Ca-doped, O-deficient tetragonal Hf0.5Zr0.5O2 (P42/nmc) with Ca on 3.12% of cation sites and compensating vacancies on 1.56% of O sites, lattice-matched to the polar phase's (001) plane under -2% biaxial strain, own minimum-energy orientation, cation disorder from a single Zr16Hf15CaO63 SQS by r2SCAN+rVV10 → effective coordination number of Ca 6.7, mean bond length of Ca 2.312 Å, effective coordination number of Hf 6.5, mean bond length of Hf 2.128 Å, effective coordination number of Zr 6.6, mean bond length of Zr 2.147 Å
polar orthorhombic ZrO2 (space group 29) with cation-site Ca at 3.12% and compensating O vacancies on 1.56% of the O sublattice, film orientation (111), -3% biaxial strain, Zr31CaO63 simulation cell, one quasi-random structure by r2SCAN+rVV10 → effective coordination number of Ca 6.1, mean bond length of Ca 2.281 Å, effective coordination number of Zr 6.6, mean bond length of Zr 2.122 Å, effective coordination number of O 3.4, mean bond length of O 2.124 Å
tetragonal (P42/nmc) HfO2 with Ca on 3.12% of the cation sites and compensating vacancies on 1.56% of the O sites, clamped to the polar phase's (001) plane at 0% biaxial strain, in its own lowest orientation, one quasi-random Hf31CaO63 cell by r2SCAN+rVV10 → effective coordination number of Ca 6.5, mean bond length of Ca 2.327 Å, effective coordination number of Hf 6.4, mean bond length of Hf 2.127 Å, effective coordination number of O 3.2, mean bond length of O 2.130 Å